Formula & Space group & System & Theory & Remark & Result & experiment \\
\hline
hexagonal La-Rh-Ni-Sn compound La$_3$RhNi$_2$Sn$_3$ & P$\bar{6}$2m, #189 & (10$\bar{1}$0) facet, thickness t = 12.8 Å & BEEF-vdW & - & N(E) within ~0.2 eV of E$_F$ 0.577 states/eV per atom & - \\
TeSe$_2$ & - & substitutional Cl on the Se site in a sheet, 1 out of 24 & DFT-PBEsol & - & calculated width of the largest electronic gap close to E$_F$ 0.415 eV; calculated gap between the highest occupied and lowest unoccupied levels 0.000 eV & - \\
monoclinic Sr$_6$Si$_2$SO & C2/m, #12 & - & MACE-MPA-0 (machine-learned potential) & - & bulk modulus K 36 GPa & - \\
WNi14Ga & P4/mmm & neutral Ni vacancy (site 3 of 5), 32-atom cell & HLE17 & - & N(E) within ~0.4 eV of E$_F$ 1.091 states/eV per atom; spin polarization near the Fermi level -48.63 %; cell spin magnetic moment 8.561 Bohr magnetons; maximum atom-resolved spin moment 0.742 Bohr magnetons & - \\
trigonal Mo-Zn compound Mo$_2$Zn & P$\bar{3}$m1, #164 & (10$\bar{1}$0) facet, thickness t = 7.7 Å & DFT-r2SCAN & - & surface energy γ 3.05 J/m² & - \\
cubic Nb-Co-Ni-Al compound NbCoNiAl & F$\bar{4}$3m, #216 & - & DFT-PBEsol & - & frequency of the lowest Γ-point optical mode (negative values denote imaginary frequencies) 109.9 cm⁻¹ & - \\
orthorhombic ScHf$_2$NiCu$_2$Al$_3$ & Amm2, #38 & (010) facet, thickness t = 5.6 Å & DFT-r2SCAN & - & work function φ 3.47 eV & - \\
3C-SiC & F-43m & - & DFT-r2SCAN & - & lattice parameter a 13.07 Å & a = 4.36 Å (β, cubic, 300 K) \\
LiTiSi$_2$O$_6$ pyroxene & - & (001) facet, thickness t = 7.4 Å & DFT-HSE06 & - & maximum atom-resolved spin moment 0.751 Bohr magnetons & - \\
rhombohedral Ga$_5$N$_2$P$_2$Sb & R3m, #160 & - & DFT-PBEsol & without LO-TO splitting & highest Γ-point phonon frequency 612 cm⁻¹ & - \\
NiCuSn2 & P-3m1 & Al substituting for Sn, 1 in 18 & DFT-r2SCAN & - & lattice parameter a 4.004 Å; c lattice constant 5.051 Å; doped-site bond distance d$_{avg}$, averaged over the 6 nearest neighbours 2.575 Å; change in average atomic volume -0.959 % & - \\
ZrB2 & P-3m1 & Sc substituting for Zr, 1 in 18 & r²SCAN+D3(BJ)-ATM & - & N(E) within ~0.4 eV of E$_F$ 0.075 states/eV per atom & - \\
tetragonal ordered Ta$_{0.5}$Nb$_{0.5}$Sn$_2$ & I422, #97 & - & DFT-HSE06 & - & N(E) within ~0.4 eV of E$_F$ 0.448 states/eV per atom; excess enthalpy over a mechanical mixture of I4/mcm TaSn$_2$ and I4/mcm NbSn$_2$ -1.897 meV/atom & - \\
cubic Ti$_6$Al$_2$C (titanium aluminum carbide) & Fm$\bar{3}$m, #225 & - & SevenNet-l3i5 (machine-learned potential) & - & ν$_H$ 0.380; polycrystalline longitudinal sound velocity 6.238 km s⁻¹; transverse elastic wave velocity in the polycrystal 2.745 km s⁻¹; Debye temperature from elastic wave velocities 368.3 K & - \\
monoclinic MnRuBiP$_3$ (manganese ruthenium bismuth phosphide) & Pm, #6 & - & MACE-MPA-0 (machine-learned potential) & - & formation enthalpy -0.23 eV/atom & - \\
cubic Li$_3$TaO$_4$ (lithium orthotantalate) & I$\bar{4}$3m, #217 & neutral vacancy on the Li sublattice, 32-atom cell, chemical potentials of the pure elements & LAK & doubtful: it includes the strain energy of another functional's geometry & defect formation enthalpy ΔH$_f$ 5.37 eV & - \\
triclinic Al$_7$As$_2$Sb$_5$ & P1, #1 & neutral As-on-Sb antisite (site 2 of 5), 42-atom host supercell & DFT-r2SCAN & - & average outward breathing displacement of the defect's nearest neighbours -0.147 Å; max. displacement of host atoms 0.172 Å & - \\
monoclinic CaLa$_2$HfO$_6$ (calcium lanthanum hafnium oxide) & P2$_1$/c, #14 & - & DFT-PBEsol & - & conduction-band effective mass 1.97 m₀ & - \\
TiTa4Mo5 & P4/mmm & (110) surface, 9.0 Å film & DFT-r2SCAN & - & work function φ 4.68 eV & - \\
Sc2In2GaN5 & C2/m & (100) surface, 4.6 Å film & HSE12+SOC & doubtful: it includes the strain energy of another functional's geometry & surface energy γ 2.92 J/m² & - \\
copper aluminate spinel & - & - & DFT-r2SCAN & doubtful: the cell isn't fully relaxed & N(E) within ~0.4 eV of E$_F$ 0.357 states/eV per atom; spin polarization near the Fermi level -93.77 %; maximum atom-resolved spin moment 0.690 Bohr magnetons & - \\
orthorhombic Sr$_2$IrO$_3$ (strontium iridium oxide) & Immm, #71 & (100) facet, thickness t = 5.5 Å & vdW-DF-cx & - & work function φ 2.26 eV & - \\
monoclinic SnSi$_8$C & Cm, #8 & (010) facet, thickness t = 5.6 Å & DFT-r2SCAN & - & surface energy γ 1.28 J/m² & - \\
cubic La-Sc-Ga compound LaScGa$_2$ & Fm$\bar{3}$m, #225 & neutral vacancy on the Ga sublattice, 32-atom host supercell & rev-vdW-DF2 & - & N(E) within ~0.4 eV of E$_F$ 0.680 states/eV per atom & - \\
orthorhombic Co-Ga-Al compound Co$_6$GaAl$_5$ & Cmmm, #65 & - & DFT (LDA) & - & N(E) within ~0.4 eV of E$_F$ 0.525 states/eV per atom & - \\
Hf$_3$S$_3$Se$_2$Te & - & isolated sheet & DFT-PBEsol & - & IP 5.30 eV & - \\
Mo2CrRuN4 & P3m1 & (11-20) surface, 7.0 Å film & MS-B86bl & - & work function φ 4.17 eV & - \\
Ge$_2$Si$_{10}$H$_3$ & - & isolated sheet, Cl substituted for the outermost H atoms & DFT-r2SCAN & - & calculated bandgap energy 0.80 eV & - \\
AlB2-type manganese diboride & - & substitutional Ge on the Mn site, 1 out of 8 & DFT-r2SCAN & not the ground state & lattice parameter a 2.995 Å; c lattice constant 3.280 Å; doped-site bond distance d$_{avg}$, averaged over the 12 nearest neighbours 2.442 Å; change in average atomic volume 7.116 % & - \\
thortveitite-type indium disilicate & - & substitutional W on the Si site, 1 out of 6 & DFT-PBEsol & doubtful: the moment doesn't fit the electron count, so bands are partly filled on this k-mesh & cell spin magnetic moment 1.333 Bohr magnetons; maximum atom-resolved spin moment 0.457 Bohr magnetons & - \\
orthorhombic Cd$_6$SSe$_5$ & Cmmm, #65 & neutral H interstitial, 24-atom cell, chemical potentials of the pure elements & DFT-r2SCAN & - & defect formation enthalpy ΔH$_f$ 0.69 eV & - \\
monoclinic ordered AlP$_{0.5}$As$_{0.5}$ & C2/m, #12 & neutral vacancy on the Al sublattice (next to 2 Al, 2 As and 4 P), 32-atom host supercell & DFT-r2SCAN & - & average outward breathing displacement of the defect's nearest neighbours -0.063 Å; max. displacement of host atoms 0.404 Å & - \\